Simulation summary

Compound  Case  Method  Remark  Quadrupole coupling C_Q of ¹⁷O [MHz]
amorphous InGaZnO4  O atom (bonded to 3 In and 1 Zn; 2.57 Å from the defect) at interstitial H (charge -1; as H on metal; nearest metals Ga at 1.6 Å, Zn at 1.8 Å, Ga at 2.9 Å, In at 3.0 Å and Ga at 3.2 Å)  LAK on r²SCAN geometries  such values missed their lab check; a learned potential made the glass; usually not the lowest form at this charge  -1.98